DFT results

With DFT (LDA), we obtain for orthorhombic Cs2AgF4 [Cmce] a spin moment of Ag of 0.00 μB.